rhombohedral La2PdZnO6 (space group R-3, No. 148)
functional: r2SCAN
cell parameter a: 5.678 Å
unit-cell edge length c: 13.31 Å